First-principles data

Within DFT (r2SCAN), HfZrZn2Ga4 in I4/mmm, No. 139 is found to have an average DOS within approximately ±0.2 eV of the Fermi level of 0.240 states/eV per atom. PdGeSe4 in P2/m, No. 10 was studied in r2SCAN+rVV10, where its average DOS within approximately ±0.2 eV of the Fermi level equals 0.134 states/eV per atom. Within v2-sregTM, ZrTiTe4 in P2/m (remark: doubtful) is found to have an average DOS within approximately ±0.2 eV of the Fermi level of 0.333 states/eV per atom. Within WC, GeNbF6 in Fm-3m, No. 225 (remark: doubtful: the average over energy may be far from the value at the Fermi level itself, and can even change the other way) is found to have an average DOS within approximately ±0.2 eV of the Fermi level of 1.764 states/eV per atom. Within DFT (LDA), antiperovskite Lu3AlC in Pm-3m, No. 221 is found to have an average DOS within approximately ±0.2 eV of the Fermi level of 0.253 states/eV per atom. Within DFT (LDA), Pb2Sn2AsSb3 in C2/m, No. 12 is found to have an average DOS within approximately ±0.2 eV of the Fermi level of 0.612 states/eV per atom. Within DFT-PBEsol, Ru3Co2Al5 in P2/m is found to have an average DOS within approximately ±0.2 eV of the Fermi level of 0.678 states/eV per atom. Fe2PtNiN in P4/mmm, No. 123 was studied in DFT-PBEsol, where its average DOS within approximately ±0.2 eV of the Fermi level equals 0.828 states/eV per atom, its spin polarisation near the Fermi level equals -64.25 %, its G_Hill equals 100.4 GPa, its modulus of elasticity (Hill average) equals 265.0 GPa, its elastic stiffness c11 equals 409.9 GPa and its elastic stiffness c12 equals 153.8 GPa. CoRu8 in I4/mmm, No. 139 was studied in hybrid DFT (HSE06), where its average DOS within approximately ±0.2 eV of the Fermi level equals 0.831 states/eV per atom. Within DFT-PBEsol, Mg2ZnAl in P63/mmc, No. 194 is found to have an average DOS within approximately ±0.2 eV of the Fermi level of 0.336 states/eV per atom. BaInO3 in Pm-3m, No. 221 was studied in DFT-PBEsol, where its average DOS within approximately ±0.2 eV of the Fermi level equals 0.917 states/eV per atom, its G_Hill equals 54.13 GPa, its modulus of elasticity (Hill average) equals 140.2 GPa, its elastic stiffness c11 equals 214.6 GPa, its elastic stiffness c12 equals 63.77 GPa and its elastic stiffness c44 equals 43.26 GPa. Nb3V2W3 in Immm, No. 71 was studied in r2SCAN+SOC, where its average DOS within approximately ±0.2 eV of the Fermi level equals 0.849 states/eV per atom.